Computed values

We ran LAK on CdSnO3 in R3c (remark: doubtful: it includes the strain energy of another functional's geometry) and found that its formation energy per atom is -1.75 eV/atom.
When a (010) film of MgCdHgS3 (about 8 Å thick ({100} on the underlying tetragonal axes), with Se for the outermost S) is calculated with HISS, the calculated minimum direct band gap is 2.453 eV.
We ran GGA-PBEsol on a NpS(001) slab in Fm-3m (10.8 Å film) and found that its mean nearest-neighbour (NN) spacing is 2.664 Å, its slab thickness d between the centres of the outermost atoms is 8.470 Å and its min. internuclear distance is 2.625 Å.
When AsSb2P3 in Cm is calculated with r²SCAN-L (remark: doubtful: it includes the strain energy of another functional's geometry), the formation energy per atom is 0.09 eV/atom.
We ran r2SCAN meta-GGA on silicon-site gallium (site 4 of 4) in Nb4IrPd3Si4 in Pm (1 in 8) and found that its lattice parameter along the a axis is 6.449 Å, its unit-cell parameter b is 3.783 Å, its c is 7.417 Å, its doped-site bond distance d_avg, averaged over the 9 nearest neighbours is 2.623 Å and its relative variation of the volume per atom is 0.611 %.
We ran r2SCAN meta-GGA on BaMg2Ga6 in Immm and found that its electronic DOS in a window of about ±0.2 eV centered on the Fermi energy is 0.290 states/eV per atom.
When the (10-11) surface of Ni2Se3 in R-3c (7.5 Å film) is calculated with r²SCAN+rVV10, the surface energy per unit area is 0.87 J m⁻².
When a neutral Nb interstitial in LiBa5Nb4O15 in R-3m (25-atom cell) is calculated with r2SCAN meta-GGA, the maximum host-atom displacement Δr_max is 1.962 Å.
We ran SevenNet-l3i5 (machine-learned potential) on Zr3C2N in C2/m and found that its mean atomic volume is 12.9 Å³ per atom.
We ran DFT-LDA on an InGaB2As4(010) slab in P1 (7.4 Å film) and found that its conduction band minimum below the vacuum level is 4.62 eV.
When a neutral V vacancy (site 2 of 3) in V3Cr3Mn2 in Pmmm (32-atom cell) is calculated with r2SCAN meta-GGA, the electronic DOS in a window of about ±0.4 eV centered on the Fermi energy is 0.745 states/eV per atom.
When W2Pt6Cu3Ag in I4mm is calculated with EAM (force field), the polycrystalline shear modulus in the Voigt-Reuss-Hill approximation is 50.86 GPa, the aggregate Young's modulus Y (VRH) is 140.2 GPa, the maximum phonon frequency at Γ (simulation cell) is 212.4 cm⁻¹, the ΔH_mix relative to WPt3Cu2 (P4/mmm) and WPt3Ag2 (P4/mmm) is 12.00 meV per atom, the Poisson's ratio νH in the Hill approximation is 0.379 and the speed of sound (longitudinal, polycrystalline) is 3.858 km s⁻¹.